Crystal & Symmetry & System & Method & Remark & Result \\
\hline
In2SnBi2 & No. 12 & (100) biaxial strain, ε = +0.5% & PET-MAD-S 1.6 (machine-learned potential) & doubtful: it relaxed to a cell whose proportions differ from the given one's by over 8% & atomic volume 30 Å3/atom \\
TaIrZn & No. 44 & - & r2SCAN & - & lowest optical-branch frequency at the BZ center (negative for an imaginary mode) 97.30 cm^-1 \\
TiMoGeC3 & No. 156 & - & PBEsol & - & lowest optical-branch frequency at the BZ center (negative for an imaginary mode) 60.69 cm^-1 \\
NaZn2AlS4 & No. 121 & - & HSE06 & - & electron effective mass 0.24 m₀ \\
LiYSe2 & P3m1 & - & PET-MAD-S 1.6 (machine-learned potential) & - & arithmetic mean of the Voigt and Reuss shear moduli 14.46 GPa; E_VRH 38.52 GPa; elastic modulus C11 84.43 GPa; elastic modulus C12 19.53 GPa; elastic modulus C13 18.31 GPa; elastic modulus C33 65.10 GPa \\
Al2SbAs & P4/mmm & - & PET-OMat-S (machine-learned potential) & without LO-TO splitting & ω_max(Γ) 262 cm^-1 \\
Hf4In2CO & P-3m1 & on the lattice of Ti4In2CO & HSE06 & - & calculated band-gap energy 0.0 eV \\
CsTbS2 & No. 194 & - & HISS & - & atomic volume 29 Å3/atom \\
LaCuAl6 & No. 123 & - & LDA & - & heat of formation -0.3 eV per atom \\
Zn2TiSe2S2 & No. 42 & - & r2SCAN & - & crystal density 4.053 g/cm³; average distance from each atom to its closest neighbor 2.330 Å; lattice parameter a 7.729 Å; length of lattice vector b 7.935 Å; c-axis lattice parameter 10.71 Å; mean distance between the zinc site and the 4 closest atoms 2.401 Å \\
Al2Se2Te & No. 109 & P = 4 GPa & r2SCAN & - & calculated minimum direct band gap 2.815 eV \\
Al2Te5 & No. 36 & (001) biaxial strain, ε = +1% & rVV10 & - & total energy per atom referenced to zero strain 1.071 meV/atom; average in-plane stress (tensile positive) 0.496 GPa \\